Computed values

Mn3CoSi4 (R3, rhombohedral) by r²SCAN+rVV10 => density 6.11 g/cm³, energy above competing phases 34 meV/atom, cohesive energy 4.70 eV/atom, states at Fermi level 0.37 per eV per atom